With RPBE//rev-vdW-DF2, we obtain for dissociation of adsorbed Ru(cyclo[CH2CHCHCHCHCH])(C6H6) into Ru(C6H6)* and cyclo[CH2CHCHCHCHCH]* on Ru(0001) (remark: the barrier may be far too high, as the path may not begin at the reactant's lowest pose) an energy barrier for the surface reaction from the adsorbed initial state of 0.09 eV. With optB88-vdW//rev-vdW-DF2, we obtain for the surface reaction HBr(ads) → Br(ads) + H(ads) on Mo(321) (remark: the same calculation in rev-vdW-DF2 missed its lab check; the saddle is mainly another motion than the bond's breaking) an energy barrier for the surface reaction from the adsorbed initial state of 0.11 eV and a transition-state energy relative to the gas-phase reactant of -0.49 eV.